Computed values

With TASK, we obtain for a Ga vacancy with 3 extra H atoms near the Al2O3/GaN(0001) interface (0.8 Å into the GaN from interface 1, the Ga face, (0001), of GaN against Al2O3) (remark: one site in one model; shallow levels aren't counted) a stable charge state for E_F from E_V to E_C in GaN of 0.00 e.
Calculations on oxygen vacancy near the HfO2/GaN(0001) interface (3.7 Å into the amorphous HfO2 from interface 1, the Ga face, (0001), of GaN against HfO2, at a site bonded to 3 Hf) with TASK (remark: one site in one model; shallow levels aren't counted; includes a wider rearrangement of the stack; a lower structure may be missing) yield a stable charge state for E_F from E_V to E_C in GaN of 2 e.